Relaxed structures from a DFT study of interstitial C at the C core of the 90° Shockley partial in SiC (F-43m)

They can include metastable forms and reference structures, such as a clean host or a free molecule. Learned potentials proposed many of the starting structures, and made any amorphous part.

The defect in the perfect supercell (C289Si288, net moment 2 μB), relaxed in r2SCAN:
577
Lattice="16.0065 -15.0911 0 16.0065 15.0911 0 0 0 12.3218" pbc="T T T"
C 16.006 -13.207 0
Si 17.785 -12.577 0
C 12.449 -10.691 0
C 17.784 -10.691 0
Si 14.227 -10.063 0
Si 19.563 -10.06 0
C 8.893 -8.172 0
C 14.226 -8.177 0
C 19.559 -8.175 0
Si 10.671 -7.546 0
Si 16.003 -7.548 0
Si 21.336 -7.542 0
C 10.671 -5.66 0
C 15.999 -5.663 0
C 21.311 -5.656 0
C 26.115 -5.264 0.001
Si 7.119 -5.029 0
Si 12.448 -5.033 0
Si 17.774 -5.032 0
Si 23.079 -5.022 0
C 28.452 -3.181 0
C 7.117 -3.143 0
C 12.449 -3.148 0
C 17.779 -3.146 0
C 23.107 -3.135 0
Si 3.565 -2.512 0
Si 8.895 -2.516 0
Si 14.227 -2.521 0
Si 19.556 -2.514 0
Si 24.877 -2.479 0
C 3.561 -0.626 0
C 8.894 -0.631 0
C 14.229 -0.636 0
C 19.559 -0.627 0
C 24.885 -0.602 0
C 30.234 -0.634 -0.001
Si 0.002 -0.002 0
Si 5.339 0.002 0
Si 10.673 -0.007 0
Si 16.006 -0.004 0
Si 21.336 0.006 0
Si 26.672 0.004 0
C 5.338 1.889 0
C 10.675 1.878 0
C 16.008 1.882 0
C 21.339 1.892 0
C 26.675 1.89 0
Si 7.118 2.516 0
Si 12.458 2.494 0
Si 17.785 2.515 0
Si 23.116 2.525 0
Si 28.454 2.514 0
C 7.119 4.405 0
C 12.461 4.373 0
C 17.788 4.401 0
C 23.119 4.409 0
Si 8.899 5.027 0
Si 14.235 5.019 0
Si 19.566 5.033 0
Si 24.898 5.034 0
C 8.927 6.934 0
C 14.24 6.909 0
C 19.569 6.919 0
Si 10.783 7.318 0
Si 16.021 7.544 0
Si 21.346 7.549 0
C 16.038 9.432 -0.001
C 21.349 9.435 0
Si 12.703 10.033 0
Si 17.808 10.062 -0.001
C 17.796 11.949 -0.001
Si 14.235 12.572 -0.001
Si 15.116 -12.578 1.54
C 15.116 -10.692 1.54
C 20.454 -10.688 1.54
Si 11.56 -10.061 1.54
Si 16.894 -10.063 1.54
C 11.56 -8.175 1.54
C 16.892 -8.177 1.54
C 22.233 -8.169 1.538
Si 8.005 -7.543 1.54
Si 13.337 -7.548 1.54
Si 18.668 -7.547 1.54
Si 24.014 -7.529 1.546
C 8.006 -5.658 1.54
C 13.336 -5.662 1.54
C 18.659 -5.66 1.542
Si 9.783 -5.031 1.54
Si 15.112 -5.034 1.54
Si 20.431 -5.028 1.545
C 4.452 -3.142 1.54
C 9.783 -3.145 1.54
C 15.115 -3.149 1.54
C 20.442 -3.141 1.542
Si 6.229 -2.514 1.54
Si 11.561 -2.519 1.541
Si 16.891 -2.517 1.54
Si 22.219 -2.507 1.545
Si 27.553 -2.524 1.546
C 0.893 -0.627 1.54
C 6.227 -0.628 1.54
C 11.562 -0.634 1.541
C 16.894 -0.631 1.54
C 22.224 -0.621 1.542
C 27.563 -0.632 1.537
Si 2.671 0.002 1.54
Si 8.005 -0.001 1.541
Si 13.342 -0.01 1.542
Si 18.671 0.001 1.54
Si 23.999 0.019 1.544
Si 29.342 -0.003 1.54
C 2.67 1.888 1.54
C 8.005 1.884 1.541
C 13.345 1.872 1.543
C 18.674 1.887 1.54
C 24.004 1.901 1.541
C 29.344 1.884 1.54
Si 4.448 2.517 1.54
Si 9.784 2.506 1.541
Si 15.121 2.508 1.541
Si 20.451 2.519 1.54
Si 25.785 2.52 1.54
C 9.789 4.391 1.543
C 15.124 4.395 1.542
C 20.454 4.405 1.54
C 25.787 4.405 1.54
Si 6.226 5.035 1.54
Si 16.901 5.028 1.541
Si 22.231 5.036 1.54
C 16.905 6.915 1.542
C 22.233 6.921 1.54
Si 18.683 7.547 1.541
C 18.69 9.433 1.543
Si 20.464 10.063 1.541
C 15.131 11.946 1.542
Si 16.907 12.579 1.54
C 23.901 -5.646 1.591
C 25.74 -3.046 1.591
Si 11.586 4.967 1.568
C 11.609 6.821 1.593
Si 13.371 7.524 1.557
C 13.446 9.419 1.592
Si 15.187 10.059 1.568
Si 25.606 -4.901 1.663
C 10.656 9.443 3.05
C 16.006 -13.207 3.08
Si 17.785 -12.577 3.08
C 12.449 -10.691 3.08
C 17.784 -10.691 3.08
Si 14.227 -10.063 3.08
Si 19.562 -10.061 3.08
C 8.893 -8.172 3.08
C 14.226 -8.178 3.08
C 19.559 -8.175 3.081
Si 10.671 -7.546 3.08
Si 16.003 -7.549 3.081
Si 21.335 -7.542 3.082
C 10.671 -5.66 3.08
C 15.998 -5.663 3.081
C 21.296 -5.655 3.099
Si 7.119 -5.028 3.081
Si 12.448 -5.033 3.08
Si 17.773 -5.032 3.082
Si 23.055 -5.019 3.116
C 7.117 -3.143 3.081
C 12.449 -3.148 3.081
C 17.778 -3.146 3.081
C 23.097 -3.128 3.096
C 28.455 -3.145 3.079
Si 3.564 -2.512 3.081
Si 8.895 -2.516 3.081
Si 14.227 -2.521 3.081
Si 19.553 -2.513 3.082
Si 24.866 -2.458 3.116
C 3.56 -0.627 3.081
C 8.894 -0.63 3.081
C 14.229 -0.637 3.082
C 19.558 -0.626 3.08
C 24.879 -0.588 3.098
C 30.234 -0.631 3.079
Si 0 -0.001 3.08
Si 5.338 0.002 3.081
Si 10.673 -0.006 3.082
Si 16.006 -0.004 3.081
Si 21.335 0.007 3.081
Si 26.671 0.005 3.081
C 5.338 1.888 3.081
C 10.675 1.879 3.083
C 16.009 1.882 3.081
C 21.339 1.893 3.08
C 26.675 1.89 3.08
Si 7.116 2.517 3.081
Si 12.46 2.491 3.091
Si 17.786 2.514 3.08
Si 23.116 2.526 3.081
Si 28.455 2.515 3.08
C 7.116 4.404 3.08
C 12.47 4.364 3.102
C 17.789 4.4 3.08
C 23.119 4.41 3.08
Si 8.896 5.03 3.08
Si 14.241 5.016 3.089
Si 19.566 5.033 3.08
Si 24.898 5.034 3.08
C 8.894 6.919 3.08
C 14.251 6.902 3.094
C 19.57 6.918 3.081
Si 10.673 7.538 3.067
Si 16.026 7.54 3.089
Si 21.347 7.55 3.08
C 16.05 9.427 3.101
C 21.35 9.435 3.081
Si 12.458 10.062 3.067
Si 17.812 10.061 3.09
C 17.794 11.948 3.082
Si 14.23 12.573 3.079
Si 15.116 -12.578 4.62
C 15.116 -10.692 4.621
C 20.453 -10.688 4.621
Si 11.559 -10.061 4.62
Si 16.894 -10.063 4.621
C 11.559 -8.176 4.62
C 16.891 -8.177 4.621
C 22.229 -8.171 4.621
Si 8.006 -7.543 4.62
Si 13.337 -7.548 4.62
Si 18.668 -7.546 4.622
Si 24.008 -7.541 4.621
C 8.008 -5.657 4.62
C 13.334 -5.663 4.62
C 18.653 -5.66 4.627
C 23.997 -5.653 4.625
Si 9.784 -5.031 4.62
Si 15.11 -5.035 4.62
Si 20.423 -5.026 4.631
Si 25.78 -5.025 4.622
C 15.114 -3.15 4.62
C 4.452 -3.142 4.621
C 9.784 -3.145 4.621
C 20.436 -3.139 4.626
C 25.777 -3.134 4.625
Si 6.229 -2.513 4.621
Si 11.561 -2.519 4.621
Si 16.889 -2.518 4.62
Si 22.21 -2.501 4.628
Si 27.562 -2.515 4.62
C 0.89 -0.63 4.62
C 6.228 -0.627 4.621
C 11.562 -0.634 4.622
C 16.893 -0.632 4.62
C 22.219 -0.616 4.625
C 27.562 -0.628 4.62
Si 2.669 0 4.621
Si 8.006 0.001 4.621
Si 13.343 -0.012 4.624
Si 18.669 0.002 4.62
Si 23.995 0.025 4.63
Si 29.343 -0.002 4.62
C 2.669 1.886 4.621
C 8.006 1.888 4.621
C 13.347 1.87 4.628
C 18.674 1.887 4.62
C 24.001 1.905 4.626
C 29.344 1.884 4.62
Si 4.447 2.516 4.621
Si 9.786 2.514 4.621
Si 15.123 2.506 4.624
Si 20.45 2.52 4.62
Si 25.785 2.52 4.621
C 9.786 4.402 4.621
C 15.128 4.392 4.626
C 20.455 4.406 4.619
C 25.787 4.405 4.62
Si 6.226 5.033 4.621
Si 11.567 5.026 4.622
Si 16.904 5.026 4.623
Si 22.231 5.038 4.62
C 11.564 6.919 4.618
C 16.91 6.912 4.626
C 22.235 6.922 4.619
Si 13.346 7.542 4.621
Si 18.686 7.545 4.623
C 13.338 9.429 4.617
C 18.693 9.432 4.627
Si 15.125 10.057 4.621
Si 20.466 10.063 4.624
C 15.119 11.944 4.62
Si 16.899 12.575 4.62
C 16.006 -13.207 6.161
Si 17.785 -12.577 6.161
C 12.448 -10.691 6.161
C 17.784 -10.691 6.161
Si 14.226 -10.064 6.161
Si 19.563 -10.06 6.161
C 8.894 -8.172 6.161
C 14.225 -8.178 6.161
C 19.56 -8.174 6.161
Si 10.671 -7.546 6.161
Si 16.002 -7.549 6.161
Si 21.337 -7.542 6.161
C 10.671 -5.66 6.161
C 15.993 -5.663 6.161
C 21.328 -5.655 6.161
Si 7.122 -5.028 6.161
Si 12.448 -5.034 6.161
Si 17.765 -5.031 6.161
Si 23.107 -5.023 6.161
C 7.119 -3.142 6.161
C 12.449 -3.149 6.161
C 17.773 -3.145 6.161
C 23.107 -3.135 6.161
C 28.454 -3.145 6.161
Si 3.561 -2.514 6.161
Si 8.896 -2.515 6.161
Si 14.227 -2.523 6.161
Si 19.547 -2.509 6.161
Si 24.887 -2.506 6.161
C 3.559 -0.628 6.161
C 8.895 -0.628 6.161
C 14.231 -0.641 6.161
C 19.554 -0.624 6.161
C 24.889 -0.618 6.161
C 30.233 -0.631 6.16
Si 0 -0.002 6.16
Si 5.338 0.002 6.161
Si 10.674 -0.002 6.161
Si 16.007 -0.006 6.161
Si 21.33 0.012 6.161
Si 26.672 0.002 6.161
C 5.337 1.888 6.161
C 10.675 1.885 6.161
C 16.012 1.878 6.161
C 21.337 1.896 6.161
C 26.674 1.888 6.161
Si 7.116 2.517 6.161
Si 12.455 2.508 6.161
Si 17.788 2.513 6.161
Si 23.113 2.533 6.161
Si 28.454 2.514 6.161
C 7.116 4.404 6.161
C 12.456 4.398 6.161
C 17.793 4.398 6.161
C 23.118 4.414 6.16
Si 8.895 5.032 6.161
Si 14.236 5.026 6.161
Si 19.569 5.032 6.161
Si 24.898 5.035 6.161
C 8.893 6.92 6.161
C 14.235 6.913 6.161
C 19.574 6.917 6.16
Si 10.674 7.545 6.161
Si 16.015 7.542 6.16
Si 21.349 7.549 6.16
C 10.668 9.434 6.161
C 16.012 9.429 6.16
C 21.355 9.435 6.16
Si 12.452 10.059 6.161
Si 17.794 10.06 6.16
C 17.789 11.946 6.16
Si 14.228 12.573 6.16
Si 15.116 -12.578 7.701
C 15.116 -10.692 7.701
C 20.453 -10.688 7.702
Si 11.559 -10.061 7.701
Si 16.894 -10.063 7.701
C 11.559 -8.175 7.701
C 16.891 -8.177 7.701
C 22.229 -8.171 7.702
Si 8.006 -7.543 7.701
Si 13.337 -7.548 7.701
Si 18.668 -7.546 7.701
Si 24.008 -7.541 7.702
C 8.008 -5.657 7.701
C 13.334 -5.663 7.702
C 18.653 -5.66 7.696
C 23.997 -5.653 7.698
Si 9.784 -5.031 7.701
Si 15.11 -5.035 7.702
Si 20.423 -5.026 7.692
Si 25.78 -5.025 7.7
C 15.114 -3.15 7.702
C 4.452 -3.142 7.7
C 9.784 -3.145 7.701
C 20.436 -3.138 7.697
C 25.778 -3.134 7.697
Si 6.229 -2.513 7.7
Si 11.561 -2.519 7.701
Si 16.889 -2.518 7.702
Si 22.21 -2.501 7.694
Si 27.562 -2.515 7.701
C 0.89 -0.63 7.701
C 6.228 -0.627 7.701
C 11.562 -0.634 7.7
C 16.893 -0.632 7.702
C 22.219 -0.616 7.697
C 27.562 -0.628 7.701
Si 2.669 0 7.701
Si 8.006 0.001 7.701
Si 13.343 -0.012 7.698
Si 18.669 0.002 7.702
Si 23.995 0.025 7.691
Si 29.343 -0.002 7.701
C 2.669 1.887 7.701
C 8.006 1.888 7.701
C 13.347 1.87 7.694
C 18.674 1.887 7.702
C 24.001 1.905 7.696
C 29.344 1.884 7.701
Si 4.447 2.516 7.701
Si 9.786 2.514 7.702
Si 15.123 2.506 7.698
Si 20.45 2.521 7.702
Si 25.785 2.52 7.7
C 9.786 4.402 7.702
C 15.128 4.392 7.696
C 20.455 4.406 7.702
C 25.787 4.405 7.701
Si 6.226 5.033 7.702
Si 11.567 5.026 7.701
Si 16.904 5.026 7.698
Si 22.231 5.038 7.702
C 11.563 6.919 7.704
C 16.91 6.912 7.695
C 22.235 6.922 7.702
Si 13.346 7.542 7.7
Si 18.686 7.545 7.698
C 13.338 9.429 7.704
C 18.693 9.432 7.694
Si 15.125 10.057 7.7
Si 20.466 10.063 7.697
C 15.119 11.944 7.701
Si 16.899 12.575 7.701
C 16.006 -13.207 9.241
Si 17.785 -12.577 9.241
C 12.449 -10.691 9.241
C 17.784 -10.691 9.242
Si 14.227 -10.063 9.241
Si 19.562 -10.061 9.242
C 8.893 -8.172 9.241
C 14.226 -8.177 9.241
C 19.559 -8.175 9.242
Si 10.671 -7.546 9.241
Si 16.003 -7.549 9.242
Si 21.335 -7.542 9.241
C 10.671 -5.66 9.242
C 15.998 -5.663 9.242
C 21.296 -5.655 9.224
Si 7.12 -5.028 9.241
Si 12.448 -5.033 9.242
Si 17.773 -5.032 9.24
Si 23.055 -5.019 9.207
C 7.117 -3.143 9.241
C 12.449 -3.148 9.242
C 17.778 -3.146 9.242
C 23.097 -3.128 9.226
C 28.455 -3.146 9.242
Si 3.564 -2.512 9.24
Si 8.895 -2.516 9.241
Si 14.227 -2.521 9.242
Si 19.554 -2.512 9.241
Si 24.866 -2.458 9.206
C 3.56 -0.627 9.241
C 8.894 -0.63 9.241
C 14.229 -0.637 9.241
C 19.558 -0.626 9.242
C 24.879 -0.588 9.223
C 30.234 -0.631 9.242
Si 0 -0.001 9.241
Si 5.338 0.002 9.241
Si 10.673 -0.005 9.241
Si 16.006 -0.004 9.242
Si 21.335 0.007 9.24
Si 26.671 0.005 9.24
C 5.338 1.888 9.241
C 10.675 1.879 9.24
C 16.009 1.882 9.241
C 21.339 1.893 9.241
C 26.675 1.89 9.241
Si 7.116 2.517 9.242
Si 12.46 2.491 9.231
Si 17.786 2.514 9.242
Si 23.116 2.526 9.24
Si 28.455 2.515 9.241
C 7.116 4.404 9.242
C 12.47 4.364 9.22
C 17.789 4.401 9.241
C 23.119 4.41 9.241
Si 8.896 5.03 9.243
Si 14.241 5.016 9.233
Si 19.566 5.033 9.241
Si 24.898 5.034 9.241
C 8.894 6.919 9.243
C 14.251 6.902 9.227
C 19.57 6.918 9.24
Si 16.026 7.54 9.232
Si 21.347 7.55 9.241
C 16.05 9.427 9.219
C 21.35 9.435 9.24
Si 17.812 10.061 9.23
C 17.794 11.948 9.239
Si 14.231 12.573 9.242
Si 10.673 7.538 9.255
C 10.656 9.443 9.273
Si 12.458 10.062 9.255
C 23.901 -5.646 10.731
Si 25.606 -4.902 10.66
C 25.74 -3.047 10.731
C 11.609 6.821 10.729
C 13.447 9.419 10.729
Si 15.116 -12.578 10.781
C 15.116 -10.692 10.782
C 20.454 -10.688 10.782
Si 11.56 -10.061 10.781
Si 16.894 -10.063 10.782
C 11.56 -8.175 10.782
C 16.892 -8.177 10.782
C 22.233 -8.17 10.785
Si 8.005 -7.543 10.781
Si 13.337 -7.548 10.782
Si 18.668 -7.546 10.782
Si 24.014 -7.53 10.776
C 8.006 -5.658 10.781
C 13.336 -5.662 10.782
C 18.659 -5.66 10.781
Si 9.783 -5.031 10.782
Si 15.112 -5.034 10.782
Si 20.431 -5.028 10.778
C 4.452 -3.142 10.781
C 9.783 -3.145 10.782
C 15.115 -3.149 10.782
C 20.442 -3.141 10.78
Si 6.229 -2.514 10.781
Si 11.561 -2.519 10.782
Si 16.891 -2.517 10.782
Si 22.219 -2.507 10.777
Si 27.553 -2.524 10.776
C 0.893 -0.627 10.781
C 6.227 -0.628 10.781
C 11.562 -0.634 10.781
C 16.894 -0.631 10.782
C 22.224 -0.621 10.78
C 27.563 -0.632 10.784
Si 2.671 0.002 10.781
Si 8.005 -0.001 10.782
Si 13.342 -0.01 10.781
Si 18.671 0.001 10.782
Si 23.999 0.019 10.777
Si 29.342 -0.003 10.781
C 2.67 1.888 10.781
C 8.005 1.884 10.782
C 13.345 1.872 10.779
C 18.674 1.887 10.782
C 24.004 1.901 10.78
C 29.344 1.884 10.781
Si 4.448 2.517 10.782
Si 9.784 2.506 10.781
Si 15.121 2.508 10.781
Si 20.451 2.519 10.782
Si 25.786 2.52 10.781
C 9.789 4.391 10.78
C 15.124 4.395 10.78
C 20.454 4.405 10.782
C 25.787 4.405 10.781
Si 6.226 5.035 10.782
Si 11.587 4.967 10.754
Si 16.901 5.028 10.781
Si 22.231 5.036 10.781
C 16.905 6.915 10.779
C 22.233 6.921 10.781
Si 13.371 7.524 10.764
Si 18.683 7.547 10.78
C 18.69 9.433 10.778
Si 15.187 10.059 10.753
Si 20.464 10.063 10.78
C 15.131 11.946 10.779
Si 16.907 12.579 10.78
C 11.233 9.037 12.32
